## gas-phase dissociative ionization e⁻ + NEt → H2CN + CH3⁺ + 2 e⁻, parent molecule: ethylnitrene
CCSD(T)//ωB97X-D3(BJ) results
remark: not checked against measurements
thermochemical threshold energy at 0 K: 10.70 eV